[r2SCAN meta-GGA] Ga3 La2 Pt4 Sn1 (space group No. 115): interband imaginary permittivity ε″ at 3 eV = 7.1, interband imaginary permittivity ε″ at 5 eV = 8.1
[GW (G₀W₀@HSE06)] Ge1 In2 Se1 (space group No. 122): calculated VBM–CBM gap = 0.57 eV
[r2SCAN meta-GGA] Ir1 Li1 O6 Yb2 (space group No. 14): Ir–O nearest-neighbor distance = 1.94 angstrom, Li–O nearest-neighbor distance = 2.05 angstrom, Yb–O nearest-neighbor distance = 2.22 angstrom
[r2SCAN meta-GGA] Nb1 Ni6 Sc1 (space group No. 25): interband imaginary permittivity ε″ at 3 eV = 20, interband imaginary permittivity ε″ at 5 eV = 9.0
[r2SCAN meta-GGA] Au1 Mn1 Pt2 (space group No. 123): net magnetization = 1.12 Bohr magnetons per atom
[r2SCAN meta-GGA] Ag8 S6 V1 (space group No. 31): V–S nearest-neighbor distance = 2.23 angstrom, Ag–S nearest-neighbor distance = 2.43 angstrom
[r2SCAN meta-GGA] Ag3 Al4 Y2 Zn1 (space group No. 115): EFG V_zz (Y) = 3.86 ×10²¹ V/m², yttrium electric field gradient (EFG) asymmetry parameter = 0.17, EFG V_zz (Zn) = -2.43 ×10²¹ V/m², zinc electric field gradient (EFG) asymmetry parameter = 0.00, magnitude of the Zn quadrupole coupling constant = 7.18 MHz, maximum zinc nuclear quadrupole resonance (NQR) frequency = 2.15 MHz
[r2SCAN meta-GGA] Au5 Li2 Pt1 (space group No. 139): D(E_F) with spin-orbit interaction = 0.24 per eV per atom
[GW (G₀W₀@r2SCAN)] Ag1 Rb2 S4 V1 (space group No. 70): calculated VBM–CBM gap = 2.80 eV
[r2SCAN meta-GGA] Y3Rh2Ga3 (space group Cmcm): bulk resistivity times mean free path along the axis where the product is largest = 45.6 ×10⁻¹⁶ Ω m²
[r2SCAN meta-GGA] As4 Be1 Cd1 Ge2 (space group No. 82): effective mass of electrons = 0.23 mₑ
[r2SCAN+rVV10] Ga1 Nb4 Se4 Te4 (space group No. 216): magnitude of the Nb quadrupole coupling constant = 36.6 MHz, maximum niobium nuclear quadrupole resonance (NQR) frequency = 5.96 MHz, EFG V_zz (Te) = 25.1 ×10²¹ V/m², tellurium electric field gradient (EFG) asymmetry parameter = 0.03, EFG V_zz (Se) = -3.30 ×10²¹ V/m², selenium electric field gradient (EFG) asymmetry parameter = 0.13
[r2SCAN+U+rVV10] Ga1 I4 Ti1 (space group No. 12): Bader partial charge averaged over Ga sites = 0.57 e, Bader partial charge averaged over Ti sites = 1.60 e, Bader partial charge averaged over I sites = -0.54 e
[r2SCAN meta-GGA] Hf3 Mn1 (space group No. 71): net magnetization = 0.00 Bohr magnetons per atom
[r2SCAN meta-GGA] Ca1 S8 Si2 Y2 (space group No. 9): occupation n_4d per Y atom = 1.6, occupation n_3p per Si atom = 2.2, occupation n_3p per S atom = 4.8, occupied S 3p band center relative to the valence band maximum = -2.14 eV
[r2SCAN meta-GGA] Ag3 La5 (space group No. 123): Bader volume averaged over La sites = 29.9 Å^3, Bader volume averaged over Ag sites = 31.8 Å^3